At the r2SCAN+D3(BJ) level, RbZn<sub>2</sub>BO<sub>3</sub>Cl<sub>2</sub> [R32] shows a one-third of the trace of the high-frequency dielectric tensor of 2.410 and a zero-frequency electronic refractive index (directional average) of 1.552.

At the PBEsol level, CsRbS2 [Imm2] shows a one-third of the trace of the high-frequency dielectric tensor of 3.094 and a zero-frequency electronic refractive index (directional average) of 1.759.

According to r2SCAN+D4, LaAlB<sub>2</sub>O<sub>6</sub> [R-3] has a one-third of the trace of the high-frequency dielectric tensor of 3.268 and a zero-frequency electronic refractive index (directional average) of 1.808.

According to PBEsol, Au<sub>3</sub>TaSe<sub>3</sub>S [R3m] (remark: doubtful) has a one-third of the trace of the high-frequency dielectric tensor of 8.408 and a zero-frequency electronic refractive index (directional average) of 2.900.

At the r²SCAN level, ScBi<sub>3</sub>S<sub>6</sub> [R-3] shows a one-third of the trace of the high-frequency dielectric tensor of 9.299 and a zero-frequency electronic refractive index (directional average) of 3.050.

According to PBEsol, Sn<sub>2</sub>PbTeO<sub>4</sub>Br<sub>2</sub> [Amm2] has a one-third of the trace of the high-frequency dielectric tensor of 7.282 and a zero-frequency electronic refractive index (directional average) of 2.699.

According to PBEsol, Sr2PoS [P4/mmm] has a one-third of the trace of the high-frequency dielectric tensor of 6.027, a zero-frequency electronic refractive index (directional average) of 2.455 and a linear birefringence (e-ray index minus o-ray index) of -0.053.

At the PBEsol level, NaLiWO4 [R3] (remark: doubtful: the cell isn't fully relaxed) shows a one-third of the trace of the high-frequency dielectric tensor of 2.555, a zero-frequency electronic refractive index (directional average) of 1.598 and a linear birefringence (e-ray index minus o-ray index) of 0.004.